Computed values

[DFT-r2SCAN] CoNiGe2 (space group Pmm2): magnetic moment per atom = 0.15 μ_B/atom
[DFT (LDA)] MgSnO2 (space group P4mm): volume = 16.8 A^3/atom
[DFT-r2SCAN] TlTi5S8 (space group C2/m): a-axis lattice constant = 17.82 Å, lattice constant b = 3.432 Å, c-axis lattice parameter = 8.897 Å, D_calc = 4.417 g/cc, average nearest-neighbor distance = 2.492 Å, angle between the a and c axes of the conventional cell = 104.7 degrees
[DFT-PBEsol] Y5Ga2N7 (space group R3m), on the lattice of In5Ga2N7: average nearest-neighbor distance = 2.048 Å, average distance from the Y site to its 4 nearest neighbors = 2.149 Å